Relaxed structures from a DFT study of the Σ3 (110) twist grain boundary in fcc Au

They can include metastable forms and reference structures, such as a clean host or a free molecule. Learned potentials proposed many of the starting structures, and made any amorphous part.

One form of the boundary (Au56), relaxed in r2SCAN:
{"group": "P2/m", "cell": {"a": 5.051, "b": 27.943, "c": 7.144, "beta": 90.0}, "sites": [["Au", "1a", 0, 0, 0], ["Au", "1f", 0, 0.5, 0.5], ["Au", "2i", 0, 0.1076, 0], ["Au", "2j", 0.5, 0.0533, 0], ["Au", "2j", 0.5, 0.1638, 0], ["Au", "2k", 0, 0.2841, 0.5], ["Au", "2k", 0, 0.3944, 0.5], ["Au", "2l", 0.5, 0.3404, 0.5], ["Au", "2l", 0.5, 0.4474, 0.5], ["Au", "2m", 0.3364, 0, 0.3314], ["Au", "2n", 0.3353, 0.5, 0.1671], ["Au", "4o", 0.1649, 0.4479, 0.8323], ["Au", "4o", 0.165, 0.0516, 0.6677], ["Au", "4o", 0.1681, 0.344, 0.8267], ["Au", "4o", 0.1733, 0.1539, 0.6668], ["Au", "4o", 0.1824, 0.2411, 0.8416], ["Au", "4o", 0.3177, 0.2069, 0.3417], ["Au", "4o", 0.3264, 0.2941, 0.1667], ["Au", "4o", 0.3323, 0.1039, 0.3268], ["Au", "4o", 0.3339, 0.3963, 0.1675]]}

The cleaved cell (Au10), relaxed in r2SCAN:
10
Lattice="3.3676 -2.3813 0 1.6838 2.3813 0 0 0 27.5822" pbc="T T F"
Au 2.531 0.003 7.335
Au 0.005 0.003 8.574
Au 2.531 0.003 10.169
Au 0.005 0.003 11.581
Au 2.531 0.003 13.07
Au 0.005 0.003 14.513
Au 2.531 0.003 16.002
Au 0.005 0.003 17.413
Au 2.531 0.003 19.009
Au 0.005 0.003 20.247
